Compound  Space group  Theory  Remark  WO3–WS3 mixing energy (P4/nmm endmembers as reference) [meV/atom]
W2S5O  C2/m  PBEsol  doubtful: the cell and its end members may not have kept one structure  17.37